{"compound": "Cu (copper)", "space_group": "Fm-3m", "system": "pair of substitutional W and S atoms on the Cu sublattice, supercell size: 108 sites", "method": "RPBE on rescaled r2SCAN geometries", "remark": "the same calculation in r2SCAN missed its lab check on indium's pairs in Cu and Ag; the interaction reaches far, so further shells and periodic images may matter", "E_bind for the most energetically favourable geometry found (positive if bound) [eV]": 0.263}
{"compound": "gas-phase oxygen atom transfer reaction Pt(CH₃)₂ + N₂O → PtO(CH₃)₂ + N₂", "method": "ωB97X-D3(BJ)", "entropy of activation at 298 K and 1 bar (singlet pathway, from separated reactants) [J/(mol K)]": -126.0, "ZPE(TS) − ΣZPE(isolated reactants) for the singlet path [kJ mol⁻¹]": -5.5}
{"compound": "Ta substituting for Al at the (101)[010] symmetric tilt grain boundary in θ-CuAl2", "system": "substituting for Al 1.6 Å from the boundary plane, one solute atom per 0.92 nm²", "method": "DFT-r2SCAN", "remark": "not checked against measurements; a lower structure of the clean boundary exists", "E_seg vs. substitutional solute in bulk CuAl₂ (E_seg < 0: segregation favored) [eV]": -0.14}
{"compound": "F⁻ formation from CF₃OCF=CF₂ by gas-phase DEA with CF₂OCFCF₂ as the neutral co-product", "system": "parent molecule: perfluoro(methyl vinyl ether)", "method": "PBE0-D3(BJ)//ωB97X-D3(BJ)", "remark": "not checked against measurements", "thermodynamic threshold (T = 0 K) [eV]": 2.07}
{"compound": "LiAg₂Al", "space_group": "Fm-3m", "method": "DFT-r2SCAN", "remark": "not checked against measurements", "electron-phonon mass enhancement parameter λ": 0.299, "transport electron-phonon coupling constant λ_tr": 0.311, "logarithmic average phonon frequency ω_log [meV]": 15.5}
{"compound": "wurtzite GaN", "space_group": "P63mc", "system": "vacancy of Ga, charge -1, spin 1, about Cs symmetry, nucleus: Ga with 4 N at 1.86 to 1.99 Å, 3.32 Å from the atom with the most spin, mean of 2 alike", "method": "DD-PBE0 on HSE06 geometries", "⁶⁹Ga quadrupole coupling constant [MHz]": -27.4, "integrated spin magnetization in the atom's Voronoi volume [electrons]": -0.001}
{"compound": "MeC(NMe)2* + NH₃* → MeC(NMe)(NHMe)* + NH₂* on Ru(0001)", "system": "HMe-amd: N,N'-dimethylacetamidine, Me-amd: N,N'-dimethylacetamidinate", "method": "RPBE//rev-vdW-DF2", "reaction barrier referenced to the separately adsorbed reactants [eV]": 1.00}
{"compound": "N on O's site in amorphous In-Ga oxide (In:Ga = 3:1)", "system": "at an O site originally bonded to In at 2.14 Å, In at 2.19 Å, In at 2.28 Å", "method": "DFT-r2SCAN", "remark": "a learned potential made the glass; not checked against measurements, and a related check on crystals missed; a single hole may be bound too weakly; one site in one model", "effective U of the defect [eV]": -0.09}
{"compound": "the reaction CH2CCHC(CH2)O* → CH2C(O)CHCCH* + H* on Mo(110)", "method": "harmonic transition-state theory on r2SCAN+rVV10//rev-vdW-DF2", "remark": "the same calculation in rev-vdW-DF2 missed its lab check on barriers", "200 °C forward rate constant, log10(k/s⁻¹)": 10.1, "300 °C forward rate constant, log10(k/s⁻¹)": 10.7, "400 °C forward rate constant, log10(k/s⁻¹)": 11.1, "base-10 logarithm of the per-site reverse rate constant in s⁻¹ at 300 °C and unit coverages": 2.6}
{"compound": "hydrolysis of the Ga–P bond in the GaP cluster model Ga(OH)₂(H₂O)-PH₂ by H2O in aqueous solution", "system": "hydrolytic cleavage in neat water with 4 additional explicit waters", "method": "PBE0-D3(BJ)/SMD//B3LYP-D4", "remark": "this method missed its lab check; in ωB97M-V/SMD it lies below a neighboring minimum, so is no barrier from that side; includes the metal's uptake of water; the metal may hold too few waters", "ΔG of TS2 vs. separated reactants (Ga–P cleavage, 25 °C) [kJ mol⁻¹]": 8.7}
{"compound": "wurtzite AlN(0001) film sandwiched between two Al(110) electrodes under short-circuit boundary conditions", "system": "8 cation layers, fcc aluminum pseudomorphic to the film, single ferroelectric domain, abrupt junctions", "method": "r2SCAN+rVV10", "remark": "not checked against measurements", "out-of-plane electric field in the film (negative when opposite to the polarization) [MV/cm]": 0.2}
{"compound": "gas-phase reaction CF3Cl → CF3 + Cl", "method": "ωB97M-V//PBE0-D3(BJ)", "BDE at 298 K [kJ mol⁻¹]": 369.1, "ΔG (298 K, 1 bar) [kJ mol⁻¹]": 326, "ΔG (500 K, 1 bar) [kJ mol⁻¹]": 297, "ΔG (700 K, 1 bar) [kJ mol⁻¹]": 268}
{"compound": "monoclinic zirconium oxide", "system": "He interstitial (Heᵢ), minimum-energy geometry along the jump path", "method": "DFT-PBEsol", "remark": "not checked against measurements", "defect relaxation volume for q = 0 [Å3]": 3.3}
{"compound": "heavily bismuth-doped 3C-SiC (F-43m) with 1.56% carbon-site substitution (7.6×10²⁰ cm⁻³)", "system": "non-SOC calculation, ordered array of neutral impurities, host at its undoped r2SCAN lattice constants", "method": "TASK on r2SCAN geometries", "remark": "not checked against measurements", "ratio of doped to pristine band group velocity at the Fermi level, with supercell folding corrected for": 1.02, "spectral weight of the band crossing E_F after unfolding [%]": 73, "site-projected band weight on Bi (Fermi surface) [%]": 3.9, "projected weight of the undoped band on the atom to be replaced, at the Fermi surface [%]": 0.4}
{"compound": "aqueous half-reaction [VO2Cl2(OH)]²⁻ + H⁺ + e⁻ ⇌ [VOCl2(OH)2]²⁻", "method": "ωB97M-V/SMD//B3LYP-D4 with no outer waters", "remark": "this method missed its lab check; the method's mean absolute error on like measurements is 0.49 V", "E° vs SHE [V]": 0.99}
{"compound": "H2O adsorbed on Si0.5Ge0.5(100)-(2×1), with one H on each dimer atom", "system": "coverage 0.82 per nm², intact", "method": "RPA+rSE@PBEsol//r2SCAN+rVV10", "remark": "not checked against measurements; one random arrangement of the alloy", "E_ad (negative values indicate attraction to the surface) [eV]": -0.26}
{"compound": "Mn (single atom) / free-standing pristine 1L 1H-NbS₂", "method": "RPBE on rev-vdW-DF2 geometries", "remark": "not checked against measurements; assumes that the spin changes freely", "through-sheet diffusion barrier from where the atom lands [eV]": 3.25}
{"compound": "vapor-phase ligand metathesis of Rh(CH₂CHCH₂)(CO)₂ with Si₂H₆ giving RhH(CO)₂ and CH₂CHCH₂SiH₂SiH₃", "method": "ωB97M-V//ωB97X-D3(BJ)", "remark": "not checked against measurements; a lower saddle may exist", "H(TS) − ΣH(isolated starting reactants) at 298 K for step 1 of 2 on the singlet path [kJ mol⁻¹]": -1.6}
{"compound": "amorphous HfO₂ film surface with an areal OH density of 6.7/nm²", "system": "reaction O-H* + Ru(tmm)(CO)3 → O-Ru(CO)3(tmm·H)* (Ru(tmm)(CO)3 = tricarbonyl(trimethylenemethane)ruthenium) at a full inhibitor layer of trimethoxy(propyl)silane (bound by Si(nPr)(OMe)3 + H* → SiC5H13O2* + CH4O; 2.5 per nm²), 1.19 nm² surface unit cell, gas-phase pressure of 10 Pa", "method": "transition-state theory on ωB97M-V//r2SCAN+rVV10", "remark": "not checked against measurements; from a constrained structure, not a true saddle; one patch of a glass that a learned potential made; with estimated vibrations", "log10 of the surface reaction rate constant relative to the adsorbed state, k in s⁻¹, T = 250 °C": -27.7}
{"compound": "amorphous In-Ga-Zn oxide (In:Ga:Zn = 3:1:2)", "system": "O atom (bonded to 4 In; 2.55 Å from the defect) at an O vacancy (charge +2; the missing O was bonded to 2 In and 1 Ga; nearest metals In at 2.2 Å, In at 2.5 Å, Ga at 3.0 Å, Ga at 3.1 Å and In at 3.3 Å)", "method": "LAK on r2SCAN geometries", "remark": "such values missed their lab check; a learned potential made the glass; includes a lasting rearrangement of the glass", "electric quadrupole coupling constant C_Q of the O-17 nucleus [MHz]": -3.24}
{"compound": "wet-etch step in which HF in water breaks the Si-C bond of the SiC or SiCO model cluster SiF₃-CH₂SiH₃", "system": "extra explicit waters: 3, etchant: 1 M, mechanism: associative", "method": "B3LYP-D4/C-PCM", "remark": "this method missed its lab check", "G(top) − G(bottom) at 25 °C for the two points that set the ωB97M-V barrier [kJ mol⁻¹]": 153.7}
{"compound": "zinc-blende gallium(III) phosphide", "system": "O atom occupying a P lattice site (O(P)), lowest formation energy configuration for each q", "method": "DFT-r2SCAN", "remark": "not checked against measurements", "lowest eigenvalue of the elastic dipole tensor in charge state -1, with the Fermi level at the VBM (positive for lattice expansion) [eV]": -15.2, "median eigenvalue of P_ij for q = -1 and E_F = E_v (positive = lattice expansion) [eV]": -10.9, "highest elastic dipole principal value for the defect with charge -1, Fermi level at the top of the valence band (expansion positive) [eV]": 0.5}
{"compound": "the reaction Co(cyclo[CCHCHCHCH])* → Co* + cyclo[CCHCHCHCH]* on Co/Si-terminated CoSi(100)", "method": "harmonic transition-state theory on optB88-vdW//rev-vdW-DF2", "remark": "the same calculation in rev-vdW-DF2 missed its lab check on barriers; no saddle was found on the path", "200 °C forward rate constant, log10(k/s⁻¹)": -5.5, "300 °C forward rate constant, log10(k/s⁻¹)": -1.9, "400 °C forward rate constant, log10(k/s⁻¹)": 0.6, "base-10 logarithm of the per-site reverse rate constant in s⁻¹ at 300 °C and unit coverages": 9.4}
{"compound": "Al₂O₃(0001) (α phase, clean surface)", "system": "ordered monolayer of the thiol C12H10S (R-SH → RS* + H*, R = biphenyl-4-yl, H* on a surface anion), 5.11 molecules/nm², 2 per cell", "method": "optB88-vdW on rev-vdW-DF2 geometries", "remark": "this kind of calculation missed its lab check; such changes were mostly too negative", "change in work function after coating, taken as the vacuum-level step with band bending neglected [eV]": 0.58}
{"compound": "pristine (111) face of Cu₂O", "system": "ordered monolayer of the thiol C7H8S (R-SH → RS* + H*, R = benzyl, H* on a surface anion)", "method": "rev-vdW-DF2", "remark": "this kind of calculation missed its lab check; a non-stoichiometric surface may be more stable; at one density or more, the molecules pull a cation off the surface, and may etch it; at one density or more, includes a rearrangement of the surface", "molecular surface concentration (3.23 or 4.84, whichever has the lower energy per molecule) [molecules/nm²]": 3.23}
{"compound": "electron-impact ion-pair formation from gas-phase C₂HF yielding CF⁺ and CH⁻", "system": "parent molecule: fluoroacetylene", "method": "r2SCAN-D4//ωB97X-D3(BJ)", "remark": "not checked against measurements", "thermodynamic threshold (T = 0 K) [eV]": 15.50}
{"compound": "non-crystalline In–Ga–Zn oxide with [In]:[Ga]:[Zn] = 1:1:2", "system": "Ga atom (bonded to 4 O; 3.97 Å from the defect) at interstitial H (charge +1; as a hydroxyl; nearest metals Ga at 2.4 Å, Zn at 2.5 Å, Ga at 3.2 Å, In at 3.3 Å and In at 3.6 Å)", "method": "HSE06 on r2SCAN geometries", "remark": "such values missed their lab check; a learned potential made the glass", "nuclear quadrupole coupling constant C_Q of ⁷¹Ga [MHz]": 6.7}
{"compound": "amorphous indium gallium zinc oxide (In:Ga:Zn = 3:1:1 in atomic ratio) with interstitial fluorine", "system": "site where it relaxes to a fluoride ion in charge state -1, F coordinated to two In atoms at 2.15 and 2.27 Å, E_F at the CBM, relative to ½F₂", "method": "HSE06 (relaxed in HSE06)", "remark": "a learned potential made the glass; not checked against measurements; one site in one model", "defect formation energy E^f[X^q] for q = -1 [eV]": -3.17}
{"compound": "*SiClF → *SiF + *Cl on the Ni/Si-terminated NiSi(111) facet", "method": "rev-vdW-DF2", "remark": "this method missed its lab check; no saddle, as the path falls straight to the products", "activation energy along the proposed path, from the adsorbed reactant [eV]": 0.24}
{"compound": "gaseous Zn(vinyl)2⁻", "system": "doublet, anion of: divinylzinc", "method": "ωB97X-D3(BJ)", "remark": "the ion is at best metastable", "E_ZPE [eV]": 2.205}
{"compound": "HF adsorbed on AlN(0001) with NH₂ on 3/4 of the top Al atoms and NH₃ on the remaining 1/4", "system": "molecular adsorbate, areal density 1.00 nm⁻²", "method": "RPA+rSE@PBEsol//r2SCAN+rVV10", "remark": "not checked against measurements; the slab has an unscreened polarization field; at best metastable, as a reacted form is lower in r2SCAN+rVV10", "E_ad (negative values indicate attraction to the surface) [eV]": -0.38}
{"compound": "an isolated pair of neutral As and Os atoms", "system": "lowest electronic state found, positive if the Os end is positive", "method": "scalar-relativistic r2SCAN", "dipole moment at a separation of 1.4 Å [D]": -0.68, "dipole moment at a separation of 1.5 Å [D]": -0.31, "dipole moment at a separation of 1.6 Å [D]": -0.06, "dipole moment at a separation of 1.8 Å [D]": 0.20, "dipole moment at a separation of 2 Å [D]": 0.35}